Computed values

Within r2SCAN meta-GGA, Am4Cu3Ni (Pm) is found to have a volume magnetization μ0M of 1.87 T and a P(EF) of 45 %.
Within r2SCAN+U, MgNiO8W2 (P1) is found to have a net spin moment of 0.00 μ_B/atom.
Br6HgNpSn (P312) was studied in r2SCAN+rVV10, where its hull distance equals 152 meV atom⁻¹, its atomization energy per atom equals 3.10 eV/atom, its calculated density equals 4.92 g/cm³ and its SOC-corrected formation energy equals -1.084 eV/atom.
Br6MgSc2 (C2/m) was studied in r2SCAN+rVV10, where its hull distance equals 9 meV atom⁻¹, its atomization energy per atom equals 3.88 eV/atom and its calculated density equals 4.12 g/cm³.